DFT results

- HCN(ad) → CH(ad) + N(ad) on Al/Co-terminated CoAl(110) precovered with 14.3 × 10¹⁴ Al atoms/cm², supercell area of 0.91 nm²: RPBE//rev-vdW-DF2 (remark: not checked against measurements; the surface itself rearranges) reaction energy (each species adsorbed separately) -1.38 eV
- single adatom of Co on Mo(110) with one quarter of its top-layer sites taken by Pt: transition-state theory on r²SCAN+rVV10 (remark: not checked against measurements; functionals disagree on its spin; the added element's arrangement is assumed; the prefactor is assumed, and may be tenfold off) rate per path of exchange with a surface atom (25 °C) 0.0023 s⁻¹, rate per path of exchange with a surface atom (100 °C) 2.9 s⁻¹, rate per path of exchange with a surface atom (250 °C) 9700 s⁻¹, rate per path of exchange with a surface atom (400 °C) 880000 s⁻¹